Calculated properties

KNaCd2Sb2 (11-20) (P-3m1), 4.8 Å film by hybrid DFT (HSE06) → E_vac − E_CBM 2.69 eV
AuSn2 (001) (C2/c), 10.7 Å film by r2SCAN+SOC (remark: doubtful) → density of states N(E) averaged over approximately EF ± 0.2 eV 0.484 states/eV per atom
CoCu3Al6 (11-20) (P3m1), 6.1 Å film by WC (remark: doubtful: it includes the strain energy of another functional's geometry) → γ_surf 1.63 J m-2
Sc2HfRu3 (P4/mmm), neutral Sc-on-Hf antisite, 24-atom cell, from the pure elements by DFT (r2SCAN) → formation energy E_f 0.75 eV
Ta5W4Al (110) (P4/mmm), 6.9 Å film by r2SCAN+SOC → work function Φ 4.91 eV
VO2 (100) (Cmcm), 8.4 Å film by hybrid DFT (HSE06) → highest spin moment of any atom 1.596 μB
TaNb2C3 (P4/nmm), (100) surface, 6.3 Å film by DFT-PBEsol → density of states N(E) averaged over approximately EF ± 0.2 eV 0.446 states/eV per atom
Rh (R-3m), (0001) surface, 6.5 Å film by DFT-PBEsol → work function Φ 5.20 eV; vs experiment: Rh (Fm-3m): work function = 4.98 eV (thermionic)
Ba3SrCu2Si4O14 (Cm) by DFT (r2SCAN) → net spin moment 0.08 μ_B/atom
LuPtSn (10-10) (P-62m), 12.8 Å film by hybrid DFT (HSE06) (remark: doubtful: it includes the strain energy of another functional's geometry) → γ_surf 1.44 J m-2
Sn2Ge2SSe7 (P3m1), neutral S-on-Se antisite (site 4 of 7), 36-atom cell, from the pure elements by DFT (LDA) (remark: doubtful: it includes the strain energy of another functional's geometry) → formation energy E_f -0.45 eV
CdSiP2 chalcopyrite, platinum atom occupying a cadmium lattice site, 1 in 10 by hybrid DFT (HSE06) → length of lattice vector a 5.692 Å, c-axis lattice parameter 10.31 Å, average bond length at the dopant site (4 nearest neighbors) 2.363 Å, ΔV_atom/V_atom -1.660 %
LaOBr, (101) film, about 14 Å thick, with Y for the outermost La by hybrid DFT (HSE06) → E_vac − E_CBM 1.24 eV
HfSn2S6 (C2/m) by rev-vdW-DF2 → mean atomic volume 22.9 Å3/atom
Ge5SnSiC (Cm) by DFT (r2SCAN) → density of states N(E) averaged over approximately EF ± 0.4 eV 0.122 states/eV per atom, ΔH_mix relative to Ge5Si2C (Cmm2) and Ge5Sn2C (Cmm2) 16.28 meV atom⁻¹
ScHfPt4Si2 (Amm2), germanium atom occupying a silicon lattice site (next to 3 Hf and 6 Pt), 25% Ge by DFT (r2SCAN) → density of states N(E) averaged over approximately EF ± 0.4 eV 0.315 states/eV per atom
Cu2InAlS2Se2 (100) (C2), 11.0 Å film by MACE-MPA-0 (machine-learned potential) → γ_surf 0.76 J m-2
L12 CrPt3, zinc atom occupying a chromium lattice site, 1 in 8 by DFT (r2SCAN) → density of states N(E) averaged over approximately EF ± 0.4 eV 1.069 states/eV per atom, degree of spin polarisation around EF 45.94 %, total spin magnetic moment of the cell 20.8 μB, highest spin moment of any atom 3.165 μB
Zr4SnC2Se (P-6m2), neutral zirconium-site vacancy (site 2 of 2), 32-atom cell, from the pure elements by BEEF-vdW (remark: doubtful) → formation energy E_f 4.27 eV
Sr2Au3Ga4Sb (C222), lithium atom occupying a gallium lattice site (site 2 of 3), 1 in 12 by DFT-PBEsol → density of states N(E) averaged over approximately EF ± 0.4 eV 0.410 states/eV per atom
NiPS (Pca21), neutral S-on-P antisite, 24-atom cell by DFT (r2SCAN) → average outward displacement of the defect's nearest neighbors 0.017 Å, displacement d_max of the most displaced host atom 0.032 Å
Nb4Sn3 (I4/mmm), (101) surface, 10.6 Å film by hybrid DFT (HSE06) → work function Φ 3.63 eV
MgCd4BeS3Te3 (Cm) by DFT (r2SCAN) → strong-absorption onset (α = 10 μm⁻¹) 3.128 eV, reflectance R at λ = 589 nm 22.05 %, index of refraction at 589 nm 2.764, 589 nm extinction coefficient 0.124, index of refraction at 193 nm 1.968, 193 nm extinction coefficient 2.022
YPd2Al (P63/mmc), neutral yttrium on the palladium site, 32-atom cell by DFT (r2SCAN) → average outward displacement of the defect's nearest neighbors 0.112 Å, displacement d_max of the most displaced host atom 0.315 Å